Computed values

Formula; Space group; System; Theory; Remark; Result
NiZnSe2; R-3m; In_Zn, under -1.6% of biaxial strain in the (0001) plane ({111} on the underlying cubic axes), 1 in 7; r2SCAN; -; near-Fermi-level density of states (DOS, window half-width ≈ 0.4 eV) 0.607 states/eV per atom
indite (FeIn2S4); -; -; PBEsol; -; "near-Fermi-level density of states (DOS, window half-width ≈ 0.4 eV) 0.393 states/eV per atom; spin polarisation of the electronic states near the Fermi level -96.43 %; highest spin moment of any atom 3.252 μ_B"
Th4AsP3; Im-3m; -; r2SCAN; -; near-Fermi-level density of states (DOS, window half-width ≈ 0.4 eV) 0.647 states/eV per atom
TaWTe4; P-6m2; I_Te (next to 3 W), 6.25% I; optB88-vdW; doubtful: the cells may differ in a second way, such as a distortion that only some of them made, so their differences needn't come from the stated change; near-Fermi-level density of states (DOS, window half-width ≈ 0.4 eV) 0.486 states/eV per atom
ZrNbMo4S12; Cm; -; rev-vdW-DF2; -; near-Fermi-level density of states (DOS, window half-width ≈ 0.4 eV) 0.422 states/eV per atom
WO2; P21/c; -; r2SCAN; -; near-Fermi-level density of states (DOS, window half-width ≈ 0.4 eV) 0.179 states/eV per atom
Ga3Te4; I41/amd; Sn_Ga (6-fold site), 1 in 12; r2SCAN; -; near-Fermi-level density of states (DOS, window half-width ≈ 0.4 eV) 0.298 states/eV per atom
NbAsP; C2/m; O_P, 1 in 12; PBEsol; -; near-Fermi-level density of states (DOS, window half-width ≈ 0.4 eV) 0.215 states/eV per atom
HfTiH4; R-3m; Zr_Hf, 14.3% Zr; PBE; -; near-Fermi-level density of states (DOS, window half-width ≈ 0.4 eV) 0.392 states/eV per atom
Al5N2P2As; R3m; -; r2SCAN; -; near-Fermi-level density of states (DOS, window half-width ≈ 0.4 eV) 0.052 states/eV per atom
Cu2MnNiAs2; P21/m; -; LDA; -; "near-Fermi-level density of states (DOS, window half-width ≈ 0.4 eV) 0.531 states/eV per atom; spin polarisation of the electronic states near the Fermi level 2.76 %; highest spin moment of any atom 3.216 μ_B"
Cu4Zn; P-6m2; Fe_Cu (site 4 of 5), 12.5% Fe; PBE; doubtful: the run may have ended in a false, metastable or unconverged electronic or spin state; "near-Fermi-level density of states (DOS, window half-width ≈ 0.4 eV) 0.636 states/eV per atom; cell spin magnetic moment 0.000 μ_B; highest spin moment of any atom 0.000 μ_B"